Calculated properties

yttrium platinum copper silicide (YPt₂CuSi₂) in P-3m1 by DFT (r2SCAN) -> states at the Fermi level per eV per atom of its element (Y 4d) 0.78, states at the Fermi level per eV per atom of its element (Pt 5d) 0.32, states at the Fermi level per eV per atom of its element (Cu 3d) 0.17, states at the Fermi level per eV per atom of its element (Si 3p) 0.42
V₂Pd₆Pt intermetallic in C2/m by DFT (r2SCAN) -> mean Bader charge (V) 1.27 e, mean Bader charge (Pd) -0.31 e, mean Bader charge (Pt) -0.69 e
FePd₂ intermetallic in I4/mmm by DFT (r2SCAN) -> computed band gap 0.00 eV
SrPt₃Au₉ intermetallic in C2/m by DFT (r2SCAN) -> mean interband ε2 from 800 to 2500 nm 35
Ti2PdAl8 in P4/mmm by DFT (r2SCAN) -> states at the Fermi level 0.52 per eV per atom
FeCo4Ir in P4/mmm by DFT (r2SCAN) -> absorption of a small sphere in water (400 to 700 nm) 14 μm²/μm³, absorption of a small sphere in water (700 to 1350 nm) 4.3 μm²/μm³
Sr₂Pt₃GaAl₄ intermetallic in P-4m2 by DFT (r2SCAN) -> interband ε2 (0.5 eV) 63, interband ε2 (0.75 eV) 40, interband ε2 (1 eV) 34, interband ε2 (1.25 eV) 28, interband ε2 (1.5 eV) 22, interband ε2 (2 eV) 19
ZrGa₂ intermetallic in I4₁/amd by DFT (r2SCAN) -> interband ε2 (0.5 eV) 55, interband ε2 (0.75 eV) 44, interband ε2 (1 eV) 33, interband ε2 (1.25 eV) 30, interband ε2 (1.5 eV) 26, interband ε2 (2 eV) 23
barium thulium zinc oxide (Ba₅Tm₈Zn₄O₂₁) in I4/m by hybrid DFT (HSE06) (remark: 4f levels left out) -> computed least direct gap 5.03 eV
lithium lanthanum tin telluride (LiLaSnTe₃) in P2₁/m by r2SCAN+rVV10 -> formation energy -1.11 eV per atom
potassium yttrium plutonium selenide (K₄Y₃PuSe₈) in R-3m by r2SCAN+rVV10 -> field gradient Vzz (Y) 1.31 ×10²¹ V/m², field gradient's asymmetry (Y) 0.14
AlSeCl₇ in P1 by r2SCAN+rVV10 -> elastic constant (C24) 0.0 GPa, elastic constant (C25) -0.7 GPa, elastic constant (C26) -0.4 GPa, elastic constant (C34) 1.0 GPa, elastic constant (C35) -0.7 GPa, elastic constant (C36) 0.4 GPa
Hf₂MnCo intermetallic in P4/mmm by DFT (r2SCAN) -> magnetisation 0.050 T, spin polarisation at Fermi level 52 %
cesium potassium manganese fluoride (Cs₂KMn₃F₁₂) in C2/c by r2SCAN+U -> effective density of valence states at 300 K 1.8e+20 per cm³, distance to the next valence band of its spin 0.00 eV, distance to the valence top of the other spin 2.37 eV
Cr₂CdSeS₃ in Imm2 by DFT (r2SCAN) -> mean Bader charge (Cd) 0.91 e, mean Bader charge (Cr) 1.39 e, mean Bader charge (Se) -0.82 e, mean Bader charge (S) -0.96 e
calcium copper manganese telluride (CaCuMnTe₃) in P2₁/m by r2SCAN+rVV10 -> plasma frequency 2.30 eV, rms Fermi velocity 3.71 ×10⁵ m/s, resistivity times mean free path 38.2 ×10⁻¹⁶ Ω m², lowest plasma frequency 1.08 eV, highest plasma frequency 2.88 eV, resistivity times mean free path along best axis 28.6 ×10⁻¹⁶ Ω m²
(C₄H₆O₄)(CH₄N₂S)₂ in P-1 by r2SCAN+rVV10 -> electrons per atom (filled shells, N 2p) 4.1, band centre from the valence band top (filled shells, N 2p) -5.58 eV, electrons per atom (filled shells, S 3p) 4.5, band centre from the valence band top (filled shells, S 3p) -1.01 eV
barium gallium tin selenide (BaGa₂SnSe₆) in C2/c by r2SCAN+rVV10 -> hole mass (at 10° from the normal to the bc plane) 0.65 m_e, hole mass (at 10° from c) 1.6 m_e, hole mass (along b) 1.6 m_e
Ag₂BaTe₂Se₆ in P-1 by r2SCAN+rVV10 -> mean Bader basin volume (Ag) 20.3 Å³, mean Bader basin volume (Ba) 27.1 Å³, mean Bader basin volume (Te) 24.2 Å³, mean Bader basin volume (Se) 30.6 Å³
BaSr2MoN4 in Pmn21 by DFT (r2SCAN) -> elastic constant (C11) 108 GPa, elastic constant (C12) 79.4 GPa, elastic constant (C13) 70.8 GPa, elastic constant (C22) 97.0 GPa, elastic constant (C23) 52.7 GPa, elastic constant (C33) 78.0 GPa
lithium nickel scandium fluoride (LiNiScF₆) in P4₂nm by r2SCAN+U -> hole mass (in the ab plane) 23 m_e
Na4PmTb3S8 in R-3m by hybrid DFT (HSE06) (remark: 4f levels left out) -> computed band gap 3.14 eV
BaAu₂Bi₄ intermetallic in P4₂/mnm by r2SCAN+rVV10 -> resistivity times mean free path along worst axis 30.3 ×10⁻¹⁶ Ω m²
CaCl2·H2O in Pnma by r2SCAN+rVV10 -> electron mass (along b) 0.54 m_e, electron mass (along c) 1.2 m_e, electron mass (along a) 1.4 m_e